Simulation summary

bare W(110) slab, reaction Hf(NMe2)4 → C8H23HfN4* + H* (by C-H scission; Hf(NMe2)4 = tetrakis(dimethylamido)hafnium) at a full inhibitor layer of butyl(dimethylamino)dimethylsilane (bound by SiMe2(nBu)(NMe2) → SiC8H20N* + ½ H2; 2.0 per nm²), supercell area of 1.48 nm² by r2SCAN+rVV10 (remark: an unconfirmed saddle; the inhibitors move aside, over an unknown barrier) → reacting C–H bond distance at the saddle point 1.61 angstrom, reacting H–W bond distance at the saddle point 1.83 angstrom, reacting C–W bond distance at the saddle point 2.56 angstrom
bare Ru(0001) slab, reaction Ru(EtCp)2 → C14H17Ru* + H* (by C-H scission; Ru(EtCp)2 = bis(ethylcyclopentadienyl)ruthenium) at a full inhibitor layer of methanesulfonic acid (bound by MeSO3H → CH3SO3* + ½ H2; 5.7 per nm²), supercell area of 1.57 nm² by r2SCAN+rVV10 (remark: an inhibitor lifts off the surface, over an unknown barrier; includes a rearrangement of the surface; the inhibitors move aside, over an unknown barrier) → reacting C–H bond distance at the saddle point 1.65 angstrom, reacting H–Ru bond distance at the saddle point 3.38 angstrom, reacting C–Ru bond distance at the saddle point 2.25 angstrom